Simulation summary

* LaNbO4 in I41/a, #88: DFT (PBEsol) electron band mass 3.23 mₑ
* Si4Ge3C in P-43m, #215: DFT (PBEsol) VRH shear modulus G 61.32 GPa, modulus of elasticity (Hill average) 151.4 GPa, second-order elastic constant C11 156.1 GPa, second-order elastic constant C12 64.56 GPa, second-order elastic constant C44 74.58 GPa